DFT results

## Rh3P2 in P-4m2
DFT (LDA) results
elastic shear modulus: 77 GPa
Young's modulus (Y): 209 GPa

## Sb8Te3 in R-3m
Meep, on r2SCAN+rVV10 results
ER of the wire-grid polarizer (WGP) at 193 nm: 9.0 dB
wire grid polarizer transmission (193 nm): 22 %

## Ti4ZnGa5 in P4/m
isotropic Eliashberg theory in r2SCAN results
T_c (isotropic Migdal–Eliashberg): 0.0 K

## Fe4Ti2O9 in Cc, transition: Néel
r2SCAN+U results
energy of the spin-disordered state relative to the magnetically ordered state: 46 meV per spin
local magnetic moment size in the magnetically disordered state relative to the ordered state: 100 %
pressure of the spin-disordered paramagnetic state relative to the magnetically ordered state: 0.6 GPa

## Cu2B2SeS3 in C2, temperature: 300
DFT-HSE06 results
BTE-calculated κ_latt in the direction of easiest heat flow at room temperature (DFT-HSE06): 8.82 W/(m·K)
Tr(κ_L)/3 of the isotope-pure crystal at room temperature from the phonon Boltzmann equation with HSE06: 8.27 W/(m·K)
4ph share of the total scattering rate of heat-carrying phonons at room temperature (HSE06 phonon BTE): 8.0 %
phonon mean free path at 50% cumulative lattice thermal conductivity at room temperature (BTE, HSE06): 179.8 nm
aa component of the lattice thermal conductivity tensor at room temperature (phonon Boltzmann equation, DFT-HSE06): 8.82 W/(m·K)
BTE-calculated LTC along the b axis at room temperature using HSE06: 7.03 W/(m·K)

## Li2GaAlS4 in I-4
DFT-HSE06 results
average volume per atom: 20 Å³/atom

## BaSr4O5 in C2/m
BSE on r2SCAN results
O K-edge XLD: 0.84 Mb
E_CBM − E_peak for the first O K-edge XANES peak (BSE): -1.1 eV

## InAl2N3 in Cmc21
an optimally tuned hybrid (PBE-based) results
tuned fraction of short-range exact exchange: 21.7 %
spread of the Wannier function used for tuning: 1.94 Å²

## Ba2ZnSb2 in Ibam
DFT-HSE06 results
calculated E_g (direct): 1.01 eV
volumetric mass density: 5.37 g/cm³
energy above the convex hull of competing phases: -66 meV per atom

## Ti2AlGe3 in Amm2
DFT-r2SCAN results
calculated energy gap: 0.0 eV

## TiGe2 in Cmcm
DFT-r2SCAN results
incompressibility: 116 GPa

## Cu2ZnSiSe2S2 in C2, (110) face
r2SCAN+rVV10 results
surface energy γ: 0.6 J m-2

## Ge3Sb4O12 in I-43d, (110) surface
DFT-r2SCAN results
surface energy γ: 0.7 J m-2

## Mg2SnSiP4 in I-4
AMSET without the carriers' screening of phonons (r2SCAN's bands fitted to HSE06's, with spin-orbit coupling) results
hole mobility at 900 K (AMSET): 9 cm²/(V s)
AMSET-calculated p-type power factor maximized over carrier concentration at 900 K: 24.5 μW/(cm K²)
Seebeck coefficient calculated with AMSET at 900 K and a hole concentration of 10¹⁹ cm⁻³: 556 μV K⁻¹
peak p-type ZT at 900 K with an assumed lattice thermal conductivity: 1.26
AMSET-calculated p-type mobility at 900 K along the axis with the second-highest mobility: 8 cm²/(V s)
hole POP scattering rate at 900 K (undoped crystal): 157.9 per ps

## Ag2In2TeS3 in C2
AMSET without the carriers' screening of phonons (r2SCAN's bands fitted to HSE06's, with spin-orbit coupling) results
hole mobility at 600 K (AMSET): 7 cm²/(V s)
AMSET-calculated p-type power factor maximized over carrier concentration at 600 K: 5.9 μW/(cm K²)
Seebeck coefficient calculated with AMSET at 600 K and a hole concentration of 10¹⁹ cm⁻³: 427 μV K⁻¹
peak p-type ZT at 600 K with an assumed lattice thermal conductivity: 0.28
AMSET-calculated p-type mobility at 600 K along the axis with the second-highest mobility: 6 cm²/(V s)
hole POP scattering rate at 600 K (undoped crystal): 179.9 per ps

## Ti7Ni6 in R-3m
DFT-r2SCAN results
remark: the magnetic order is undecided
highest magnetic moment on any atom: 0.57 μ_B
magnetization: 0.20 T
magnitude of the spin polarisation P at the Fermi energy: 18 %
energy of the lowest non-ferromagnetic order relative to the ferromagnetic state: 2 meV per magnetic atom

## Ba2ZnWO6 in Fm-3m
r2SCAN+U results
net spin moment: 0.0 μB per atom

## Sn3O4 in P42/mbc
DFT-HSE06 results
calculated E_g (direct): 2.44 eV
calculated band gap including spin-orbit coupling: 2.35 eV
experiment: Sn3O4 (phase not stated): optical gap 2.73 eV (microwave-hydrothermal flower-like microspheres)

## rock salt SrPo
DFT-HSE06 results
calculated energy gap: 2.3 eV

## ZnIn2GeP4 in I-42m
HSE06 with spin-orbit coupling where it matters, over all directions results
m_e*: 0.22 m₀

## Sc2ZnS in Cmcm
r2SCAN with the coupling to phonons results
γ (r2SCAN, with SOC correction if any): 8.40 mJ/(mol K²)

## K2Te in Fm-3m
DFT-r2SCAN results
BTE-calculated LTC along the a axis at room temperature using r2SCAN: 2.52 W/(m·K)
b-axis lattice thermal conductivity at room temperature from the Boltzmann transport equation with r2SCAN: 2.52 W/(m·K)
c-axis phonon thermal conductivity κ_ph at room temperature (Boltzmann transport equation, r²SCAN meta-GGA): 2.52 W/(m·K)
phonon mean free path at 50% cumulative lattice thermal conductivity at room temperature (BTE, r2SCAN): 19.6 nm
direction-averaged phonon thermal conductivity of the isotopically pure crystal at room temperature from the Boltzmann transport equation with r2SCAN: 2.54 W/(m·K)
r2SCAN BTE 4ph share of heat-carrying phonon scattering at room temperature: 14.0 %

## Dy12Ge5S28 in P1
r2SCANh results
remark: 4f moments left out
net spin moment: 0.0 μB per atom

## InSCl in Pmmn
r2SCAN+rVV10, at 300 K with vibrations results
r2SCAN volume at room temperature including vibrational effects: 24.25 Å³/atom

## chalcopyrite ZnSiN2, (110) face
DFT-r2SCAN results
IP: 6.1 eV

## La6N5 in P-3m1
r2SCAN+rVV10 results
volumetric mass density: 6.62 g/cm³
cohesive energy: 5.95 eV per atom
density of states at the Fermi energy: 0.384 per eV per atom

## K2Cd3Te4 in Pnma
a photodiode's simulation (drift-diffusion, with HSE06's gap and AMSET on r2SCAN's bands) results
bandwidth-efficiency product (BEP): 0.00 GHz
quantum efficiency at a wavelength of 670 nm: 0.00 %

## Sc2WO6 in P321
DFT-r2SCAN results
incompressibility: 172 GPa

## TlYS2 in R-3m
r2SCAN+rVV10 results
ΔH_f: -1.7 eV per atom

## In3SnO6 in R-3, (0001) surface
DFT-r2SCAN results
WF: 4.0 eV

## NiAs2O4 in P42/mbc
DFT-r2SCAN results
ΔH_f: -1.3 eV per atom

## Mn3Rh13 in Im-3m
DFT-r2SCAN results
highest magnetic moment on any atom: 3.79 μ_B
magnetization: 0.00 T
magnitude of the spin polarisation P at the Fermi energy: 0.00 %
energy of the lowest non-ferromagnetic order relative to the ferromagnetic state: -80 meV per magnetic atom